Simulation summary

| compound | symmetry | system | method | WF [eV] |
|---|---|---|---|---|
| GaAg₂SrSi | I4mm | (100)-oriented surface, 6.7 Å thin film | SOGGA | 3.75 |